r²SCAN-D4//rev-vdW-DF2 gives solid Er(C11H20NO2)3 (C11H20NO2 has SMILES COCCN=C(C)C=C([O-])C(C)(C)C) (molecular crystal, space group P-1, 2 formula units per primitive cell) (remark: the same calculation in rev-vdW-DF2 missed its lab check on differences between like compounds) an energy of sublimation in the static-lattice approximation of 160.9 kJ/mol, a Δ_subH at 298 K (approximated by static Δ_subE − 2RT) of 156.0 kJ/mol and a dispersion component (D4) of the static energy of sublimation of 119.9 kJ/mol.
rev-vdW-DF2 gives the sublimation Zn2(C10H24N3O)2(Me)2(s) → Zn2(C10H24N3O)2(Me)2(g) (C10H24N3O has SMILES CN(C)CC([O-])(CN(C)C)CN(C)C) (molecular crystal in the P21/c structure, primitive cell of 2 formula units) (remark: this method missed its lab check on differences between like compounds; this functional's sublimation energies depend on the pseudopotentials) an energy of sublimation in the static-lattice approximation of 165.9 kJ/mol, an enthalpy of sublimation at 298 K of 163.1 kJ/mol, a cohesive energy of the crystal relative to unrelaxed molecules of 173.2 kJ/mol and a molecular relaxation energy (gas-phase minimum minus isolated molecule at its crystal geometry) of -7.3 kJ/mol.
r²SCAN-D4//rev-vdW-DF2 predicts that solid Ga2(C4H10N2O2)(Me)4 (C4H10N2O2 has SMILES CN([O-])CCN(C)[O-]) (molecular crystal, space group Pbcn, 4 formula units per primitive cell) (remark: the same calculation in rev-vdW-DF2 missed its lab check on differences between like compounds) has an energy of sublimation in the static-lattice approximation of 103.3 kJ/mol, a Δ_subH at 298 K (approximated by static Δ_subE − 2RT) of 98.3 kJ/mol and a dispersion component (D4) of the static energy of sublimation of 59.3 kJ/mol.
r²SCAN-D4//rev-vdW-DF2 gives the conversion 2 ZrCl4 (solid) → Zr2Cl8 (gas) (structural motif: chains, space group: P2/c, formula units per primitive cell: 2) (remark: the same calculation in rev-vdW-DF2 missed its lab check on differences between like compounds) an energy of sublimation in the static-lattice approximation of 146.6 kJ/mol and an enthalpy of sublimation at 298 K of 141.8 kJ/mol.
r²SCAN-D4//rev-vdW-DF2 gives the sublimation 1/3 Cu3(C5H7N2)3(s) → CuC5H7N2(g) (C5H7N2 has SMILES Cc1cc(C)[n-]n1) (molecular crystal in the P-1 structure, primitive cell of 2 formula units) (remark: the same calculation in rev-vdW-DF2 missed its lab check on differences between like compounds) an energy of sublimation in the static-lattice approximation of 360.7 kJ/mol and a Δ_subH at 298 K (approximated by static Δ_subE − 2RT) of 355.8 kJ/mol.
r²SCAN-D4//rev-vdW-DF2 predicts that solid W(C9H14Si)(CO)3 (C9H14Si has SMILES C[Si](C)(C)c1ccccc1) (molecular crystal, space group P-1, 2 formula units per primitive cell, hypothetical packing copied from the Mo analogue) (remark: the same calculation in rev-vdW-DF2 missed its lab check on differences between like compounds) has an energy of sublimation in the static-lattice approximation of 113.9 kJ/mol, a Δ_subH at 298 K (approximated by static Δ_subE − 2RT) of 108.9 kJ/mol and a dispersion component (D4) of the static energy of sublimation of 62.0 kJ/mol.
rev-vdW-DF2 predicts that solid Zr(C13H14Si)(NMe2)2 (C13H14Si has SMILES c1c[cH-]c([Si]2(c3cc[cH-]c3)CCC2)c1) (molecular crystal in the P-1 structure, primitive cell of 2 formula units) (remark: this method missed its lab check on differences between like compounds; this functional's sublimation energies depend on the pseudopotentials) has an energy of sublimation in the static-lattice approximation of 127.6 kJ/mol, a Δ_subH at 298 K (approximated by static Δ_subE − 2RT) of 122.7 kJ/mol, a cohesive energy of the crystal relative to unrelaxed molecules of 131.7 kJ/mol and a molecular relaxation energy (gas-phase minimum minus isolated molecule at its crystal geometry) of -4.0 kJ/mol.
r²SCAN-D4//rev-vdW-DF2 predicts that the reaction (1/2) Co2(CO)8(cr) → CoC4O4(g) (molecular crystal in the P21/m structure, primitive cell of 4 formula units) (remark: the same calculation in rev-vdW-DF2 missed its lab check on differences between like compounds) has an energy of sublimation in the static-lattice approximation of 130.3 kJ/mol and an enthalpy of sublimation at 298 K of 123.2 kJ/mol.
r²SCAN+rVV10//rev-vdW-DF2 gives solid Ru(C12H21O)(C5Me5) (C12H21O has SMILES C=C(C=C([O-])C(C)(C)C)C(C)(C)C) (molecular solid, SG P212121, 4 f.u./primitive cell) (remark: the same calculation in rev-vdW-DF2 missed its lab check on differences between like compounds) an energy of sublimation in the static-lattice approximation of 129.0 kJ/mol and a Δ_subH at 298 K (approximated by static Δ_subE − 2RT) of 124.1 kJ/mol.
PBE0-D4//rev-vdW-DF2 gives solid Ga(hfac)(Me)2 (molecular lattice, sp. gr. I41/a, primitive-cell Z = 8, hypothetical packing borrowed from the In congener, ordered version of a disordered structure) (remark: the same calculation in rev-vdW-DF2 missed its lab check on differences between like compounds) an energy of sublimation in the static-lattice approximation of 65.7 kJ/mol, a Δ_subH at 298 K (approximated by static Δ_subE − 2RT) of 60.8 kJ/mol and a dispersion component (D4) of the static energy of sublimation of 74.6 kJ/mol.
rev-vdW-DF2 gives solid Tm(C2H12B2N)3(thf) (C2H12B2N has SMILES [BH3-][N+]([BH3-])(C)C) (molecular crystal in the P21/c structure, primitive cell of 4 formula units) (remark: this method missed its lab check on differences between like compounds; this functional's sublimation energies depend on the pseudopotentials) an energy of sublimation in the static-lattice approximation of 159.0 kJ/mol, a Δ_subH at 298 K (approximated by static Δ_subE − 2RT) of 154.1 kJ/mol, a cohesive energy of the crystal relative to unrelaxed molecules of 165.8 kJ/mol and a molecular relaxation energy (gas-phase minimum minus isolated molecule at its crystal geometry) of -6.7 kJ/mol.
rev-vdW-DF2 gives solid Fe(thd)3 (molecular lattice, sp. gr. C2/c, primitive-cell Z = 4, hypothetical packing borrowed from the Sc congener, ordered version of a disordered structure) (remark: this method missed its lab check on differences between like compounds; this functional's sublimation energies depend on the pseudopotentials) an energy of sublimation in the static-lattice approximation of 155.4 kJ/mol, a Δ_subH at 298 K (approximated by static Δ_subE − 2RT) of 150.4 kJ/mol, a cohesive energy of the crystal relative to unrelaxed molecules of 161.1 kJ/mol and a molecular relaxation energy (gas-phase minimum minus isolated molecule at its crystal geometry) of -5.7 kJ/mol.
rev-vdW-DF2 gives BCl3 (solid) (molecular crystal in the P63/m structure, primitive cell of 2 formula units) (remark: this method missed its lab check on differences between like compounds; this functional's sublimation energies depend on the pseudopotentials) an energy of sublimation in the static-lattice approximation of 41.4 kJ/mol, an enthalpy of sublimation at 298 K of 36.5 kJ/mol, a cohesive energy of the crystal relative to unrelaxed molecules of 41.4 kJ/mol and a molecular relaxation energy (gas-phase minimum minus isolated molecule at its crystal geometry) of 0.0 kJ/mol.
r²SCAN-D4//rev-vdW-DF2 gives solid Zr(C7H14NO)4 (C7H14NO has SMILES CC(C)N=C([O-])C(C)C) (molecular crystal in the P-1 structure, primitive cell of 4 formula units) (remark: the same calculation in rev-vdW-DF2 missed its lab check on differences between like compounds) an energy of sublimation in the static-lattice approximation of 134.0 kJ/mol, a Δ_subH at 298 K (approximated by static Δ_subE − 2RT) of 129.0 kJ/mol and a dispersion component (D4) of the static energy of sublimation of 101.0 kJ/mol.
r²SCAN+rVV10//rev-vdW-DF2 gives solid W(C4H6)(C5H5)(allyl) (C4H6 has SMILES C=CC=C) (molecular crystal, space group P21/c, Z = 4 in the primitive cell, hypothetical structure based on the Mo analogue) (remark: the same calculation in rev-vdW-DF2 missed its lab check on differences between like compounds) an energy of sublimation in the static-lattice approximation of 103.9 kJ/mol and a Δ_subH at 298 K (approximated by static Δ_subE − 2RT) of 99.0 kJ/mol.
r²SCAN-D4//rev-vdW-DF2 gives solid Y(C12H19N2)(C5H5)2 (C12H19N2 has SMILES CC(C)[N-]C(NC(C)C)=C1C=CC=C1) (molecular crystal, space group P21/c, 4 formula units per primitive cell) (remark: the same calculation in rev-vdW-DF2 missed its lab check on differences between like compounds) an energy of sublimation in the static-lattice approximation of 131.5 kJ/mol, a Δ_subH at 298 K (approximated by static Δ_subE − 2RT) of 126.5 kJ/mol and a dispersion component (D4) of the static energy of sublimation of 81.1 kJ/mol.
r²SCAN-D4//rev-vdW-DF2 gives solid Ti(C15H27Si)2 (C15H27Si has SMILES Cc1c(C)c([Si](C)(C)C(C)(C)C)[c-](C)c1C) (molecular crystal, space group P21/c, 2 formula units per primitive cell, an ordered model of a disordered crystal) (remark: the same calculation in rev-vdW-DF2 missed its lab check on differences between like compounds) an energy of sublimation in the static-lattice approximation of 139.7 kJ/mol, a Δ_subH at 298 K (approximated by static Δ_subE − 2RT) of 134.8 kJ/mol and a dispersion component (D4) of the static energy of sublimation of 101.8 kJ/mol.
PBE0-D4//rev-vdW-DF2 predicts that the sublimation Ga2(C5H8N3)2(Me)4(s) → Ga2(C5H8N3)2(Me)4(g) (C5H8N3 has SMILES C1CN2CC[N-]C2=N1) (molecular lattice, sp. gr. P-1, primitive-cell Z = 2, hypothetical packing borrowed from the Al congener, ordered version of a disordered structure) (remark: the same calculation in rev-vdW-DF2 missed its lab check on differences between like compounds) has an energy of sublimation in the static-lattice approximation of 136.9 kJ/mol, a Δ_subH at 298 K (approximated by static Δ_subE − 2RT) of 132.0 kJ/mol and a dispersion component (D4) of the static energy of sublimation of 149.3 kJ/mol.
r²SCAN-D4//rev-vdW-DF2 gives solid Nb(C8H9S)5 (C8H9S has SMILES Cc1cccc(C)c1[S-]) (molecular crystal in the P-1 structure, primitive cell of 2 formula units) (remark: the same calculation in rev-vdW-DF2 missed its lab check on differences between like compounds) an energy of sublimation in the static-lattice approximation of 200.3 kJ/mol, a Δ_subH at 298 K (approximated by static Δ_subE − 2RT) of 195.3 kJ/mol and a dispersion component (D4) of the static energy of sublimation of 150.5 kJ/mol.
r²SCAN+rVV10//rev-vdW-DF2 predicts that the reaction (1/2) Mo2O2Cl8(cr) → MoCl4O(g) (molecular crystal, space group P-1, Z = 1 in the primitive cell) (remark: the same calculation in rev-vdW-DF2 missed its lab check on differences between like compounds) has an energy of sublimation in the static-lattice approximation of 79.0 kJ/mol and an enthalpy of sublimation at 298 K of 74.1 kJ/mol.
PBE0-D4//rev-vdW-DF2 predicts that the sublimation Hf2(hmds)2(NMe2)4Cl2(s) → Hf2(hmds)2(NMe2)4Cl2(g) (molecular crystal, space group C2/c, 2 formula units per primitive cell) (remark: the same calculation in rev-vdW-DF2 missed its lab check on differences between like compounds) has an energy of sublimation in the static-lattice approximation of 140.6 kJ/mol, a Δ_subH at 298 K (approximated by static Δ_subE − 2RT) of 135.7 kJ/mol and a dispersion component (D4) of the static energy of sublimation of 172.0 kJ/mol.
r²SCAN-D4//rev-vdW-DF2 gives solid C12H27B (SMILES CC(C)(C)B(C(C)(C)C)C(C)(C)C) (molecular crystal, space group P63) (remark: the same calculation in rev-vdW-DF2 missed its lab check on differences between like compounds) an energy of sublimation in the static-lattice approximation of 67.5 kJ/mol, an enthalpy of sublimation at 298 K of 64.4 kJ/mol and a dispersion component (D4) of the static energy of sublimation of 49.4 kJ/mol.
rev-vdW-DF2 predicts that solid Ru(C5Me5)(CO)2Cl (molecular crystal in the P21/c structure, primitive cell of 4 formula units) (remark: this method missed its lab check on differences between like compounds; this functional's sublimation energies depend on the pseudopotentials) has an energy of sublimation in the static-lattice approximation of 116.8 kJ/mol, a Δ_subH at 298 K (approximated by static Δ_subE − 2RT) of 111.9 kJ/mol, a cohesive energy of the crystal relative to unrelaxed molecules of 121.1 kJ/mol and a molecular relaxation energy (gas-phase minimum minus isolated molecule at its crystal geometry) of -4.2 kJ/mol.
rev-vdW-DF2 gives the sublimation Al(tmeda)H3(s) → Al(tmeda)H3(g) (structural motif: chains, space group: P21/c, formula units per primitive cell: 4) (remark: this method missed its lab check on differences between like compounds; this functional's sublimation energies depend on the pseudopotentials) an energy of sublimation in the static-lattice approximation of 120.6 kJ/mol and an enthalpy of sublimation at 298 K of 113.3 kJ/mol.